{"compound": "hafnium oxide HfO2", "space_group": "Pca21, no. 29", "system": "interstitial Co", "method": "hybrid DFT (HSE06)", "remark": "this charge state isn't settled", "shortest Co–O bond length, q = +5 [Å]": 1.80, "shortest Co–O bond length, q = +4 [Å]": 1.84, "shortest Co–O bond length, q = +3 [Å]": 1.84, "shortest Co–O bond length, q = +2 [Å]": 1.89, "shortest Co–O bond length, q = +1 [Å]": 1.93, "shortest Co–O bond length, q = 0 [Å]": 1.92}
{"compound": "(101) surface of α-cristobalite SiO2 with a single-silanol density of 4.9 nm⁻²", "system": "Cl atom (in AlCl; bonded to Al) of reacted AlCl (turned into AlClHO (with OH from the slab, on O and Si)), 0.61 nm⁻² coverage", "method": "r2SCAN ΔSCF on r2SCAN+rVV10 geometries", "remark": "not checked against measurements; other products may be lower", "core-level Cl 2p3/2 binding-energy shift (relative to Cl bonded to Al in gaseous aluminium monochloride) [eV]": -0.78, "initial-state part of the Cl 2p3/2 shift (relative to Cl bonded to Al in gaseous aluminium monochloride) [eV]": -0.22, "final-state (screening) part of the Cl 2p3/2 shift (relative to Cl bonded to Al in gaseous aluminium monochloride) [eV]": -0.56}
{"compound": "wurtzite BeO", "space_group": "P63mc", "system": "F on O's site, charge +1, no free-carrier scattering, 1e20 defects/cm³", "method": "HSE06 (partly with r2SCAN force constants) + T-matrix and Boltzmann transport", "remark": "the same calculation in r2SCAN missed its lab check on dopants that give free carriers", "average mass-only phonon-defect scattering rate at 3 THz [ns⁻¹]": 0.0052, "average mass-only phonon-defect scattering rate at 4 THz [ns⁻¹]": 0.017, "average mass-only phonon-defect scattering rate at 6 THz [ns⁻¹]": 0.098, "average mass-only phonon-defect scattering rate at 8 THz [ns⁻¹]": 0.39, "average mass-only phonon-defect scattering rate at 12 THz [ns⁻¹]": 3.2, "average mass-only phonon-defect scattering rate at 16 THz [ns⁻¹]": 3.7}
{"compound": "bare α-Al2O3(0001)", "system": "F atom (in F4W; bonded to W, and to Al of the surface) of reacted WF6 (split into F4W (on Al and O) and 2 × F (on Al)), coverage 0.73 per nm²", "method": "r2SCAN+rVV10", "remark": "other products may be lower", "F-W bond distance [Å]": 2.16, "adsorbate–surface F–Al bond length [Å]": 1.74, "Δz above the uppermost heavy atom of the adsorbate-free surface [Å]": 1.9}
{"compound": "a-Si3N4 with 4.3 NH2/nm² and 4.3 NH/nm²", "system": "reaction N-H* + PH2(tBu) → N-PH2* + isobutane (PH2(tBu) = (tert-butyl)phosphine), 1.16 nm² slab cell, gas phase at 10 Pa", "method": "transition-state theory on r2SCAN+rVV10", "remark": "this method missed its lab check on sticking probabilities; its edge-sharing tetrahedra may be unusually reactive; one patch of a glass that a learned potential made; the slab has a lower form; with estimated vibrations", "log₁₀ of the Arrhenius prefactor for the surface reaction starting from the adsorbed state, in s⁻¹, at 250 °C": 11.4, "log10 of the surface reaction rate constant relative to the adsorbed state, k in s⁻¹, T = 250 °C": -15.6}
{"compound": "atomic Cl adsorbed on bare GaN(10-10)", "system": "coverage 1.01 per nm²", "method": "r2SCAN+rVV10", "remark": "not checked against measurements", "binding energy to the surface (negative if bound) [eV]": -2.95, "adsorption energy relative to ½ Cl2 [eV]": -1.64}
{"compound": "out-diffusion of H at the tetragonal WSi2(112) surface with Si termination", "system": "hydrogen overlayer of 9.7 atoms/nm² (8 per cell), most loosely bound atom migrating from its most stable interstitial site in the top 2.15 Å to its most stable adsorption site, others left adsorbed", "method": "BEEF-vdW on rescaled rev-vdW-DF2 geometries", "remark": "not checked against measurements", "ZPE-uncorrected overall barrier [eV]": 0.46}
{"compound": "ScSi", "space_group": "Cmcm", "system": "(201) surface, axes: 4.0 × 9.9 × 3.7 Å", "method": "rev-vdW-DF2", "remark": "not checked against measurements", "electron work function [eV]": 3.85}
{"compound": "Pt", "space_group": "Fm-3m", "system": "Sb on Pt's site", "method": "DFT (PBEsol)", "remark": "this method missed its lab check", "defect relaxation volume [Å³]": 4.6, "dE_f/dε for biaxial strain in the (111) plane, tension positive [meV/%]": -64, "formation energy change per unit tensile strain under [100] uniaxial stress [meV/%]": -14}
{"compound": "Si–O bond cleavage by H3PO4 in the low-k organosilicate cluster model Si(CH3)(OH)2-OSi(OH)3 in aqueous solution", "system": "extra explicit waters: 3, etchant: 1 M, mechanism: direct (no adduct), path: alternative to the lowest found", "method": "LC-ωPBE-D3(BJ)/SMD//B3LYP-D4", "remark": "this method missed its lab check", "Gibbs free energy barrier at 25 °C (largest rise from the reactants or any preceding minimum) [kJ/mol]": 86.0}
{"compound": "bare TiN(100)", "system": "reaction [C6H6N]* + Hf(NMe2)4 → NMe2* + [C6H6N]Hf(NMe2)3 (Hf(NMe2)4 = tetrakis(dimethylamido)hafnium) at a full inhibitor layer of aniline (bound by aniline → C6H6N* + ½ H2; 4.5 per nm²), 1.78 nm² cell", "method": "r2SCAN+rVV10", "remark": "not checked against measurements; from a constrained structure, not a true saddle", "transition-state energy referenced to the reactants at infinite separation [eV]": 3.37}
{"compound": "gaseous InMe(vinyl)", "system": "name: methyl(vinyl)indium", "method": "binary-encounter-Bethe (BEB) theory on Hartree-Fock orbitals with an ωB97M-V threshold", "remark": "not checked against measurements", "Maxwellian-averaged ionization rate coefficient at an electron temperature of 2 eV [m³/s]": 8.8e-16, "Maxwellian-averaged ionization rate coefficient at an electron temperature of 3 eV [m³/s]": 4.7e-15, "Maxwellian-averaged ionization rate coefficient at an electron temperature of 5 eV [m³/s]": 2.3e-14, "Maxwellian-averaged ionization rate coefficient at an electron temperature of 10 eV [m³/s]": 9.8e-14}
{"compound": "single Pt atom on suspended pristine single-layer h-BN, 2% biaxial tension applied", "system": "saddle-point geometry for through-sheet diffusion", "method": "r2SCAN+rVV10", "perpendicular distance from the mid-plane of the sheet [Å]": 0.31, "net Bader charge of Pt [e]": -0.27, "Hirshfeld-partitioned spin magnetization on Pt [μ_B]": 0.00, "total spin magnetic moment [μ_B]": 0, "nearest-neighbour Pt–B distance [Å]": 1.92, "nearest-neighbour Pt–N distance [Å]": 1.97}
{"compound": "Me-amd* + H2O* → HMe-amd* + OH* on the Ir(111) surface", "system": "HMe-amd: N,N'-dimethylacetamidine, Me-amd: N,N'-dimethylacetamidinate", "method": "optB88-vdW//rev-vdW-DF2", "remark": "not checked against measurements", "ΔE_rxn (species adsorbed separately) [eV]": 0.44}
{"compound": "clean Ru(0001)", "system": "(cyclopentadienyl)tris(dimethylamido)hafnium adsorbed on a full inhibitor layer of C6H6 (bound by C6H6 → C6H6*; 2.5 per nm²), 1.57 nm² slab cell, gas phase at 10 Pa", "method": "transition-state theory on r2SCAN+rVV10", "remark": "not checked against measurements; with estimated vibrations", "log₁₀ of the equilibrium fractional surface coverage of the undissociated molecule at 250 °C, reactions excluded": -8.2}
{"compound": "N_O in amorphous Ga-Zn oxide (Ga:Zn = 5:1)", "system": "at the position of a host O atom formerly bound to Ga (1.85 Å), Ga (1.85 Å) and Ga (1.89 Å)", "method": "HISS", "remark": "a learned potential made the glass; not checked against measurements, and a related check on crystals missed; a single hole may be bound too weakly; one site in one model", "effective U parameter (correlation energy) [eV]": -0.99}